rhombohedral Co₃Cu₃Al₂ (R3̄m, No. 166), on the lattice of Ru3Cu3Al2; DFT-PBE; calculated bandgap 0.0 eV
NbWS4 (P-6m2), +0.8% biaxial strain in the (0001) plane; GFN1-xTB (tight binding); near-Fermi-level density of states (DOS, window half-width ≈ 0.2 eV) 0.758 states/eV per atom; strain energy E_s 1.437 meV/atom; mean in-plane normal stress in the tension-positive convention 1.488 GPa